YRu4P12 (space group Im-3), Sb substituting for P, 1 in 24 | r2SCAN (remark: doubtful: the average over energy may be far from the value at the Fermi level itself, and can even change the other way) | DOS near EF (about ±0.4 eV): 0.164 states/eV per atom